low-density a-InGaZnO4 (ρ = 5.53 g/cm³), O atom (bonded to 2 Ga and 1 Zn at 1.83 to 1.95 Å), defect-free, melt-quenched sample 5 by DFT-r2SCAN (remark: such values missed their lab check; a learned potential made the glass) => ¹⁷O quadrupolar coupling constant C_Q 4.92 MHz, asymmetry parameter η of the electric field gradient tensor 0.80